compound & case & functional & principal ¹³C hyperfine value (smallest in size) [MHz] & principal ¹³C hyperfine value (middle in size) [MHz] & principal ¹³C hyperfine value (largest in size) [MHz] & core-polarization part of the isotropic ¹³C hyperfine coupling [MHz] \\
\hline
4H-SiC & W at an interstitial site, 4H polytype, charge +3, spin 1/2, about Cs symmetry, nucleus: C with 4 Si at 1.77 to 1.90 Å, 4.09 Å from the atom with the most spin, mean of 2 alike & hybrid DFT (HSE06) & 7.36 & 7.38 & 12.4 & -1.47 \\
cubic diamond (C) & vacancy-H pair (V$_{\mathrm{C}}$–H$_{\mathrm{i}}$), charge -2, spin 1/2, about Cs symmetry, nucleus: C with 1 H at 1.10 Å and 3 C at 1.51 to 1.52 Å, 2.71 Å from the atom with the most spin & hybrid DFT (HSE06) & -7.26 & -8.15 & -9.55 & 0.19 \\